| compound | space group | case | method | remark | result |
|---|---|---|---|---|---|
| orthorhombic Eu-Ni-Ga compound EuNi2Ga3 | Cmcm | - | r²SCAN | - | mean Bader atomic volume of europium 20.1 Å³; mean Bader atomic volume of nickel 14.3 Å³; mean Bader atomic volume of gallium 16.6 Å³ |
| trigonal manganese platinum oxide (MnPt2O6) | P-31m | - | r²SCAN | - | volume per atom 10.1 Å3/atom |
| rhombohedral sodium neptunium iodide (NaNpI6) | R-3 | - | r²SCAN+U | - | distance to the convex hull 143 meV atom⁻¹; density 4.88 g/cm3 |
| Cs2NpS2Cl2 | I4/mmm | 237Np Mössbauer spectrum | r²SCAN+rVV10 | - | δ(Np) relative to NpAl2 -3 mm/s |
| tetragonal Ba-Cu-Zn compound Ba3Cu2Zn | P4/mmm | - | r²SCAN | - | volume per atom 31.4 Å3/atom |
| La2RhCu3 | Pmm2 | - | r²SCAN | - | bulk modulus B0 80 GPa |
| Sc5AsSe4 | Immm | - | r²SCAN | metallic, and in good metals electrons carry most of the heat | electronic contribution to the thermal conductivity at 300 K (Wiedemann–Franz law) 20 W/(m K); Pugh ratio (K/G) 1.80; longitudinal speed of sound 5.53 km/s; sound velocity vT (shear mode) 3.12 km/s; average acoustic velocity 3.47 km/s; Debye temperature (ΘD) 378 K; theoretical minimum κL 0.88 W/(m K) |
| tetragonal Ca-Pd-Au compound CaPdAu5 | I-4m2 | - | r²SCAN | - | elastic modulus c11 159 GPa; elastic modulus c12 114 GPa; elastic modulus c13 88.7 GPa; elastic modulus c33 198 GPa; elastic modulus c44 18.7 GPa; elastic modulus c66 48.6 GPa |